{"compound": "hafnium zirconium titanium telluride (HfZrTiTe6)", "space_group": "P3m1", "method": "LDA", "DOS within ~0.2 eV of EF [states/eV per atom]": 0.417}
{"compound": "intermetallic MgScRhSn", "space_group": "F-43m", "method": "GGA-PBEsol", "DOS within ~0.2 eV of EF [states/eV per atom]": 0.533, "GH [GPa]": 19.03, "Hill-averaged Young's modulus [GPa]": 53.68, "elastic stiffness coefficient c11 [GPa]": 105.2, "elastic stiffness coefficient c12 [GPa]": 96.97, "elastic stiffness coefficient c44 [GPa]": 45.66}
{"compound": "scandium indium zirconium boride (ScInZr2B4)", "space_group": "Cmmm", "method": "HSE", "DOS within ~0.2 eV of EF [states/eV per atom]": 0.479}
{"compound": "intermetallic Ag5Cu3", "space_group": "P4/mmm", "system": "+0.75% [110] uniaxial strain", "method": "LDA", "DOS within ~0.2 eV of EF [states/eV per atom]": 0.278}
{"compound": "intermetallic Mg2La", "space_group": "Fd-3m", "system": "lattice parameters set to Mg2Y values", "method": "HSE", "remark": "doubtful", "DOS within ~0.2 eV of EF [states/eV per atom]": 0.669}
{"compound": "intermetallic MoNiRu", "space_group": "P-6m2", "system": "lattice parameters set to MoNiCu values", "method": "GGA-PBEsol", "DOS within ~0.2 eV of EF [states/eV per atom]": 1.442, "mean Fermi velocity ⟨vF⟩ [10⁵ m/s]": 3.007, "largest local magnetic moment (spin contribution) [μ_B]": 0.000}
{"compound": "Ba2InAl3", "space_group": "Cm", "method": "GGA-PBEsol", "DOS within ~0.2 eV of EF [states/eV per atom]": 0.164, "GH [GPa]": 31.18, "Hill-averaged Young's modulus [GPa]": 73.72, "intraband plasma frequency ωp (isotropic average) [eV]": 2.110, "orientationally averaged ρλ figure of merit [10⁻¹⁶ Ω m²]": 59.61, "Poisson's ratio (Voigt–Reuss–Hill average)": 0.182}
{"compound": "intermetallic Co2AgAl", "space_group": "P3m1", "method": "AM05", "DOS within ~0.2 eV of EF [states/eV per atom]": 0.832, "mean Fermi velocity ⟨vF⟩ [10⁵ m/s]": 2.885, "near-EF spin polarization [%]": -50.79, "largest local magnetic moment (spin contribution) [μ_B]": 1.811}